Computed values

At the r2SCAN level, BaNbReO₇ (R-3) shows a surface energy weighted by Wulff facet area fractions of 0.26 J/m2, a Wulff area fraction of the main facet family of 52 %, an ECS flatness of 1.84, an equilibrium crystal shape (ECS) elongation of 1, an equilibrium crystal shape (ECS) sphericity Ψ of 0.83 and a ΔEf (5 nm particle) of -2.536 eV atom⁻¹.
At the r2SCAN level, zinc-blende PdH shows a surface energy weighted by Wulff facet area fractions of 0.95 J/m2, an ECS flatness of 1, an equilibrium crystal shape (ECS) elongation of 1, an equilibrium crystal shape (ECS) sphericity Ψ of 0.87 and a ΔEf (5 nm particle) of -0.034 eV atom⁻¹.
According to r2SCAN+rVV10, Sc15Hf11N27 (P3m1) has a surface energy weighted by Wulff facet area fractions of 0.92 J/m2, a Wulff area fraction of the main facet family of 79 %, an ECS flatness of 7.06, an equilibrium crystal shape (ECS) elongation of 1, an equilibrium crystal shape (ECS) sphericity Ψ of 0.51 and a ΔEf (5 nm particle) of -2.004 eV atom⁻¹.
According to r2SCAN, ZnTa₂₇WSi₈N₄₀ (P3m1) (remark: with most of the surface rearranged) has a surface energy weighted by Wulff facet area fractions of 0.20 J/m2, a Wulff area fraction of the main facet family of 95 %, an ECS flatness of 34.72, an equilibrium crystal shape (ECS) elongation of 1 and an equilibrium crystal shape (ECS) sphericity Ψ of 0.21.
According to r2SCAN, Li₂Ti₄N₅ (P-3m1) (face: (0 1 6)) has a surface energy weighted by Wulff facet area fractions of 0.61 J/m2, a Wulff area fraction of the main facet family of 67 %, an ECS flatness of 4.51, an equilibrium crystal shape (ECS) elongation of 1, an equilibrium crystal shape (ECS) sphericity Ψ of 0.61 and a ΔEf (5 nm particle) of -1.548 eV atom⁻¹.
At the r2SCAN level, SnCl₂F₂ (I4₁/a) (remark: with most of the surface rearranged) shows a surface energy weighted by Wulff facet area fractions of 0.11 J/m2, an ECS flatness of 1, an equilibrium crystal shape (ECS) elongation of 1.33 and a ΔEf (5 nm particle) of -1.873 eV atom⁻¹.
According to r2SCAN, Zr₂Ta (P-3m1) has a surface energy weighted by Wulff facet area fractions of 1.68 J/m2, a Wulff area fraction of the main facet family of 33 %, an ECS flatness of 1.14, an equilibrium crystal shape (ECS) elongation of 1, an equilibrium crystal shape (ECS) sphericity Ψ of 0.97 and a ΔEf (5 nm particle) of 0.458 eV atom⁻¹.
According to r2SCAN, Hf₁₁N₁₂ (P-3m1) has a surface energy weighted by Wulff facet area fractions of 0.62 J/m2, a Wulff area fraction of the main facet family of 77 %, an ECS flatness of 6.52, an equilibrium crystal shape (ECS) elongation of 1, an equilibrium crystal shape (ECS) sphericity Ψ of 0.53 and a ΔEf (5 nm particle) of -1.720 eV atom⁻¹.
According to r2SCAN+D4, Sb₄As₂Te₃ (P-3m1) has a surface energy weighted by Wulff facet area fractions of 0.26 J/m2, a Wulff area fraction of the main facet family of 52 %, an ECS flatness of 1.8, an equilibrium crystal shape (ECS) elongation of 1, an equilibrium crystal shape (ECS) sphericity Ψ of 0.80 and a ΔEf (5 nm particle) of 0.035 eV atom⁻¹.
At the r2SCAN+rVV10 level, CsRbNa₂ZrO₄ (Ima2) shows a surface energy weighted by Wulff facet area fractions of 0.52 J/m2 and an ECS flatness of 1.21.
At the r2SCAN level, UNbC₂ (R-3m) shows a surface energy weighted by Wulff facet area fractions of 1.64 J/m2, a Wulff area fraction of the main facet family of 100 %, an ECS flatness of 1, an equilibrium crystal shape (ECS) elongation of 1.06, an equilibrium crystal shape (ECS) sphericity Ψ of 0.81 and a ΔEf (5 nm particle) of -0.349 eV atom⁻¹.
According to r2SCAN+rVV10, BaLa₁₁ (P-3m1) has a surface energy weighted by Wulff facet area fractions of 0.72 J/m2, a Wulff area fraction of the main facet family of 33 %, an ECS flatness of 1.52, an equilibrium crystal shape (ECS) elongation of 1, an equilibrium crystal shape (ECS) sphericity Ψ of 0.90 and a ΔEf (5 nm particle) of 0.246 eV atom⁻¹.
According to r2SCAN+rVV10, DyAl₂Si₂ (P-3m1) (face: (0 0 1)) has a surface energy weighted by Wulff facet area fractions of 1.09 J/m2, a Wulff area fraction of the main facet family of 31 %, an ECS flatness of 1.14, an equilibrium crystal shape (ECS) elongation of 1, an equilibrium crystal shape (ECS) sphericity Ψ of 0.93 and a ΔEf (5 nm particle) of -0.249 eV atom⁻¹.
According to r2SCAN, Hf₂GeSb (P6₃/mmc) has a surface energy weighted by Wulff facet area fractions of 1.36 J/m2, a Wulff area fraction of the main facet family of 47 %, an ECS flatness of 1, an equilibrium crystal shape (ECS) elongation of 1.33, an equilibrium crystal shape (ECS) sphericity Ψ of 0.94 and a ΔEf (5 nm particle) of -0.463 eV atom⁻¹.
According to r2SCAN+rVV10, NaLi₂Ti₈Ga₉ (P4/nmm) has a surface energy weighted by Wulff facet area fractions of 0.51 J/m2, a Wulff area fraction of the main facet family of 77 %, an ECS flatness of 6.41, an equilibrium crystal shape (ECS) elongation of 1, an equilibrium crystal shape (ECS) sphericity Ψ of 0.54 and a ΔEf (5 nm particle) of -0.346 eV atom⁻¹.
At the r2SCAN level, Na₂YIr₄Si₄ (I4/mmm) (face: (0 0 1)) shows a surface energy weighted by Wulff facet area fractions of 0.63 J/m2, a Wulff area fraction of the main facet family of 69 %, an ECS flatness of 4.64, an equilibrium crystal shape (ECS) elongation of 1, an equilibrium crystal shape (ECS) sphericity Ψ of 0.63 and a ΔEf (5 nm particle) of -0.666 eV atom⁻¹.
At the r2SCAN level, RbCa₅Nb₆O₁₉ (Pmc2₁) shows a surface energy weighted by Wulff facet area fractions of 0.54 J/m2, a Wulff area fraction of the main facet family of 69 %, an ECS flatness of 4.35, an equilibrium crystal shape (ECS) elongation of 1.02, an equilibrium crystal shape (ECS) sphericity Ψ of 0.65 and a ΔEf (5 nm particle) of -2.987 eV atom⁻¹.
At the r2SCAN+rVV10 level, Cs₃BiS₄ (Pnma) (remark: with most of the surface rearranged) shows a surface energy weighted by Wulff facet area fractions of 0.25 J/m2, a Wulff area fraction of the main facet family of 21 %, an ECS flatness of 1.08, an equilibrium crystal shape (ECS) elongation of 1.1, an equilibrium crystal shape (ECS) sphericity Ψ of 0.95 and a ΔEf (5 nm particle) of -0.908 eV atom⁻¹.
According to r2SCAN, Li₅Ta₆Se₁₂ (P31m) has a surface energy weighted by Wulff facet area fractions of 0.59 J/m2, a Wulff area fraction of the main facet family of 51 %, an ECS flatness of 2.27, an equilibrium crystal shape (ECS) elongation of 1, an equilibrium crystal shape (ECS) sphericity Ψ of 0.80 and a ΔEf (5 nm particle) of -1.021 eV atom⁻¹.
According to r2SCAN, ordered Ta₀.₂₅Nb₁.₇₅O₅ (Immm) has a surface energy weighted by Wulff facet area fractions of 0.60 J/m2, a Wulff area fraction of the main facet family of 76 %, an ECS flatness of 1.02, an equilibrium crystal shape (ECS) sphericity Ψ of 0.80 and a ΔEf (5 nm particle) of -2.821 eV atom⁻¹.
According to r2SCAN, Zr₂CN (R-3m) has a surface energy weighted by Wulff facet area fractions of 1.60 J/m2, a Wulff area fraction of the main facet family of 100 %, an ECS flatness of 1, an equilibrium crystal shape (ECS) elongation of 1, an equilibrium crystal shape (ECS) sphericity Ψ of 0.81 and a ΔEf (5 nm particle) of -1.339 eV atom⁻¹.
At the r2SCAN level, KLiRh₂Pb₅ (I4/mcm) (face: (0 0 1)) (remark: with most of the surface rearranged) shows a surface energy weighted by Wulff facet area fractions of 0.33 J/m2, an ECS flatness of 1.14, an equilibrium crystal shape (ECS) elongation of 1, an equilibrium crystal shape (ECS) sphericity Ψ of 0.90, a ΔEf (5 nm particle) of -0.125 eV atom⁻¹ and a contribution of {001} to the surface area of the equilibrium crystal shape (ECS) of 15 %.
At the r2SCAN+U level, TiSn₂O₄ (P4₂/mbc) shows a surface energy weighted by Wulff facet area fractions of 0.37 J/m2, a Wulff area fraction of the main facet family of 47 %, an ECS flatness of 1, an equilibrium crystal shape (ECS) elongation of 2.84, an equilibrium crystal shape (ECS) sphericity Ψ of 0.82 and a ΔEf (5 nm particle) of -2.184 eV atom⁻¹.
At the r2SCAN level, KSi₁₈As₆ (P-31m) shows a surface energy weighted by Wulff facet area fractions of 0.37 J/m2, a Wulff area fraction of the main facet family of 69 %, an ECS flatness of 4.42, an equilibrium crystal shape (ECS) elongation of 1, an equilibrium crystal shape (ECS) sphericity Ψ of 0.64 and a ΔEf (5 nm particle) of 0.018 eV atom⁻¹.